First-principles data

With RPBE at r2SCAN's lattice, we obtain for Si-site Al adjacent to Si-site B (AlSi–BSi) in low quartz (SiO2) (charge -1, C1 symmetry, local vibrational mode: the only one, in a phonon gap) (remark: its lab check passed, but had no case like this; may lie within the host's longitudinal optical band) a harmonic wavenumber of 850 cm-1.
With rev-vdW-DF2, we obtain for the band of the As-H stretch of AsH2 bonded to Si (the higher in wavenumber of 2 such; one mode per cell) at the reacting site after the step AsH3(g) → AsH2* + H* (at the two atoms of one dimer (bare Si and bare Ge)) on clean (2 × 1) Si(001) surface (2.4 nm² cell) (remark: the product may have lower forms) a harmonic wavenumber of 2054 cm-1.